Calculated properties

SnPd2Cu (space group P4/mmm)
functional: HSE06 hybrid DFT
atomic volume: 15 Å³ per atom

H4GeNCl3 (space group R3)
functional: r²SCAN+rVV10
calculated density: 2.126 g/cc
average nearest-neighbor distance ⟨dNN⟩: 1.607 angstrom
lattice parameter a: 7.076 angstrom
lattice parameter c: 10.65 angstrom
mean bond length between the Ge site and its 3 nearest neighbours: 2.364 angstrom

C2Cl4N3P (space group Cmcm), external pressure of 1.5 GPa
functional: HSE06+D3
d_max from N to its first coordination shell: 1.330 angstrom
volume strain εV: -11.32 %

LaAu2Cu2 (space group I4/mmm)
functional: HSE06 hybrid DFT
E_form: -0.4 eV per atom

Al4Se4TeS (space group Pmm2)
functional: DFT (PBEsol)
atomic volume: 27 Å³ per atom

NaScSSe (space group R3m)
functional: optB88-vdW
E_form: -1.9 eV per atom

RbScGaF7 (space group Immm)
functional: HSE06 hybrid DFT
remark: doubtful: it includes the strain energy of another functional's geometry
energy per atom referenced to the Amm2 atomic arrangement: -12.89 meV atom⁻¹

CdSiN2 (space group I-42d), under biaxial strain of +2.4% in the (001) plane, other dimensions fixed
functional: GLLB-SC
CBM effective mass: 0.29 m0

MnNi5Ga4 (space group P4/mmm)
functional: WC
average DOS within approximately ±0.2 eV of the Fermi level: 0.528 states/eV per atom
spin polarization near the Fermi level: -11.00 %
highest spin magnetic moment among all atomic sites: 3.619 Bohr magnetons

Be3Zn4S5Se2 (space group R3m)
functional: MACE-MPA-0 (machine-learned potential)
E_form: -0.8 eV per atom

MgIn2S4 (space group P63mc), -0.5% uniaxial strain along [1-100]
functional: rev-vdW-DF2
calculated VBM–CBM gap: 0.5 eV

KCdCO3F (space group P-6m2)
functional: BLYP
E_form: -1.8 eV per atom